Calculated properties

Calculations on Cl bound to the W vacancy in WN (No. 221) with r²SCAN (remark: not checked against measurements; the lowest interstitial has a host atom off its site, which may take a high barrier to reach; in the undisturbed crystal it would dissolve less, bind to vacancies much more strongly and perhaps move faster) yield a log10 of the vacancies per host atom needed to trap half of the Cl (100 °C) of -54.9, a log10 of the vacancies per host atom needed to trap half of the Cl (400 °C) of -30.5 and a log10 of the vacancies per host atom needed to trap half of the Cl (800 °C) of -19.3. With RPBE on rescaled r2SCAN geometries, we obtain for Cl bound to the Nb vacancy in NbC (No. 225) (remark: not checked against measurements; the small cell strains the interstitial, raising its energy) a log10 of the vacancies per host atom needed to trap half of the Cl (100 °C) of -68.2, a log10 of the vacancies per host atom needed to trap half of the Cl (400 °C) of -37.9 and a log10 of the vacancies per host atom needed to trap half of the Cl (800 °C) of -23.8. With r2SCAN+rVV10 on rescaled r2SCAN geometries, we obtain for Cl trapped at a vacancy of N in VN (P-6m2) (remark: not checked against measurements; the lowest interstitial has a host atom off its site, which may take a high barrier to reach; in the undisturbed crystal it would dissolve less, bind to vacancies much more strongly and perhaps move faster; the small cell strains the interstitial, raising its energy) a log10 of the vacancies per host atom needed to trap half of the Cl (100 °C) of -113.5, a log10 of the vacancies per host atom needed to trap half of the Cl (400 °C) of -62.7 and a log10 of the vacancies per host atom needed to trap half of the Cl (800 °C) of -39.1.